First-principles data

When F replacing O (F_O) in gallium vanadium oxide GaVO4 (space group C2/m, no. 12) (Wyckoff 4i, x = 0.37, y = 0, z = 0.3, growth conditions giving the defect its lowest formation energy) is calculated with r2SCAN with HSE06 band edges (remark: further charges may be stable), the defect formation enthalpy with the Fermi energy at midgap is -0.47 eV.